Simulation summary

With r2SCAN, we obtain for Ga3CoTb8 [P6_3mc, no. 186] a volume of 25.1 Å³ per atom.